DFT results

Calculations on Ir(CO)3 on Ir(111) with 6.2 preadsorbed CH3C per nm² (lateral cell area: 1.61 nm²) with rev-vdW-DF2 yield a net charge of the adsorbed species by Bader analysis of -0.54 e, a change in work function due to adsorption of 0.56 eV and an upper end of the adsorbate's harmonic vibrational spectrum of 1950 cm-1.

With rev-vdW-DF2, we obtain for Ni(tmeda)Cl adsorbed on Ni/Si-terminated NiSi(010) (axes b < a < c) (tmeda: tetramethylethylenediamine) a net charge of the adsorbed species by Bader analysis of -0.25 e, a Δφ on adsorption at 1.73 nm² per adsorbate of -1.13 eV and an upper end of the adsorbate's harmonic vibrational spectrum of 3056 cm-1.

With rev-vdW-DF2, we obtain for Al(CH3)3* on Al-terminated RuAl(100) at a preadsorbed EtCp coverage of 2.5 nm⁻² (lateral cell area: 1.61 nm²) a net charge of the adsorbed species by Bader analysis of -0.02 e, a change in work function due to adsorption of 0.43 eV and an upper end of the adsorbate's harmonic vibrational spectrum of 3014 cm-1.

Calculations on Al(C2H5)3 on Al3Ta(110) with Al termination and an F precoverage of 15.1 per nm² (lateral cell area: 1.4 nm²) with rev-vdW-DF2 (remark: the surface itself rearranges; the layer has a lower arrangement that the search missed; the search may have missed a lower arrangement of the layer; may include a further rebuilding of the surface) yield a net charge of the adsorbed species by Bader analysis of 0.29 e, a change in work function due to adsorption of -0.06 eV and an upper end of the adsorbate's harmonic vibrational spectrum of 2988 cm-1.

With r2SCAN+rVV10, we obtain for B2H6 adsorbed on hydroxylated β-Ga2O3(010) with 5.8 terminal OH and 5.8 bridging OH per nm² (intact molecule, surface coverage 0.73 nm^-2) a net charge of the adsorbed species by Bader partitioning of 0.01 e and a shift in the local vacuum level above the surface upon adsorption of 0.18 eV.

Calculations on cyclo[CH(SiI2)CHCHCHCH] adsorbed on Mo/Si-terminated tetragonal MoSi2(110) with rev-vdW-DF2 (remark: some starts fell apart, so it may be short-lived) yield a net charge of the adsorbed species by Bader analysis of -1.73 e, a Δφ on adsorption at 1.25 nm² per adsorbate of 0.24 eV and an upper end of the adsorbate's harmonic vibrational spectrum of 3082 cm-1.

With rev-vdW-DF2, we obtain for SiH3N(CH3)2 on the Si-terminated (112) surface of tetragonal WSi2 bearing 9.6 CO species per nm² (lateral cell area: 1.24 nm²) (remark: the surface itself rearranges; the layer rearranges into a lower form than its reference; an adsorbed state may be short-lived; the layer has a lower arrangement that the search missed; the search may have missed a lower arrangement of the layer; may include a further rebuilding of the surface; the layer is metastable) a net charge of the adsorbed species by Bader analysis of 0.17 e, a change in work function due to adsorption of -1.21 eV and an upper end of the adsorbate's harmonic vibrational spectrum of 3037 cm-1.

With rev-vdW-DF2, we obtain for CH2 on Mo(110) with 12.5 preadsorbed CO per nm² (lateral cell area: 1.12 nm²) a net charge of the adsorbed species by Bader analysis of -0.57 e, a change in work function due to adsorption of 0.22 eV and an upper end of the adsorbate's harmonic vibrational spectrum of 2973 cm-1.

With r2SCAN+rVV10, we obtain for CO at the β-Si3N4(0001) surface with Cl and NH densities of 6.0 and 6.0 per nm² (intact molecule, surface coverage 0.67 nm^-2) a net charge of the adsorbed species by Bader partitioning of 0.00 e and a shift in the local vacuum level above the surface upon adsorption of -0.02 eV.

Calculations on CH3CH(CH3)OH on the Ru(0001) surface at a hexafluoroacetylacetonate precoverage of 1.3 nm⁻² (1.59 nm² cell, hfac: hexafluoroacetylacetonate) with rev-vdW-DF2 yield a net charge of the adsorbed species by Bader analysis of 0.14 e, a change in work function due to adsorption of -0.29 eV and an upper end of the adsorbate's harmonic vibrational spectrum of 3041 cm-1.

With r2SCAN+rVV10, we obtain for SiHMe3 adsorbed on bare θ-TaN(0001), ending in Ta (intact molecule, surface coverage 1.12 nm^-2) (remark: the surface is metastable, as it has a lower form; at best metastable, as a reacted form is lower in r2SCAN+rVV10) a net charge of the adsorbed species by Bader partitioning of -0.27 e and an adsorbate-induced work function change of -1.48 eV.

With rev-vdW-DF2, we obtain for SiHI2* on Si-terminated CoSi2(111) at a preadsorbed EtCp coverage of 3.4 nm⁻² (lateral cell area: 1.49 nm²) (remark: the layer has a lower arrangement that the search missed) a net charge of the adsorbed species by Bader analysis of -0.16 e, a change in work function due to adsorption of 0.48 eV and an upper end of the adsorbate's harmonic vibrational spectrum of 2063 cm-1.

Calculations on BCl3 adsorbed on H-terminated Ge(110), with one H on each top Ge atom (intact molecule, surface coverage 0.74 nm^-2) with r2SCAN+rVV10 yield a net charge of the adsorbed species by Bader partitioning of -0.02 e and a shift in the local vacuum level above the surface upon adsorption of 0.03 eV.

With rev-vdW-DF2, we obtain for Ti(CH3)2Cp2 adsorbed on Si-terminated C54-TiSi2(111) precovered with 7.7 CH3 per nm² (lateral cell area: 1.82 nm²) (remark: the surface itself rearranges) a net charge of the adsorbed species by Bader analysis of -0.01 e, a change in work function due to adsorption of 0.08 eV and an upper end of the adsorbate's harmonic vibrational spectrum of 3168 cm-1.

Calculations on SiH2Cl2 on TaSi2(10-12) with Si termination and an F precoverage of 15.7 per nm² (lateral cell area: 1.53 nm²) with rev-vdW-DF2 (remark: the surface itself rearranges; the layer rearranges into a lower form than its reference; it may split as it lands; the search may have missed a lower arrangement of the layer; may include a further rebuilding of the surface) yield a net charge of the adsorbed species by Bader analysis of 0.03 e, a change in work function due to adsorption of 0.09 eV and an upper end of the adsorbate's harmonic vibrational spectrum of 2219 cm-1.

With rev-vdW-DF2, we obtain for CH3CCCCH2 on Al/Rh-terminated RhAl(110) with 4.9 preadsorbed AlCl per nm² (lateral cell area: 1.01 nm²) (remark: an adsorbed state may be short-lived) a net charge of the adsorbed species by Bader analysis of -1.39 e, a change in work function due to adsorption of -0.95 eV and an upper end of the adsorbate's harmonic vibrational spectrum of 2993 cm-1.